| Crystal | Functional | Remark | Result |
|---|---|---|---|
| the gas-phase reaction Y(NEtMe)3 → YH(NEtMe)2 + MeN=CHMe | r²SCAN-D4//PBE0-D3(BJ) | not checked against measurements | reaction enthalpy at 298 K 178.7 kJ/mol |
| I atom transfer from adsorbed SiI₂ to the Si-terminated NbSi₂(101̄2) surface, leaving SiI* | optB88-vdW//rev-vdW-DF2 | not checked against measurements; the surface itself rearranges; a pose with a barely broken bond is lower | reaction energy (each species adsorbed separately) -0.92 eV |